Computed values

bimolecular gas-phase O-transfer step from IrH(PF3)3 + N2O to IrH(O)(PF3)3 + N2
functional: ωB97X-D3(BJ)
Hirshfeld charge on the Ir in the first reactant: -0.23 e
N-O distance (reacting bond in the second reactant): 1.18 Å
N-O Mayer bond order (reacting bond in the second reactant): 1.74
Hirshfeld charge on the N at the reaction site in the second reactant: 0.22 e

the gas-phase oxidative addition Ir(C2H4)(acac) + HI → IrH(C2H4)(acac)I, acac: acetylacetonate
functional: ωB97X-D3(BJ)
Hirshfeld charge on the Ir in the first reactant: 0.18 e
I-H distance (reacting bond in the second reactant): 1.61 Å
I-H Mayer bond order (reacting bond in the second reactant): 0.99
Hirshfeld charge on the I in the second reactant: -0.06 e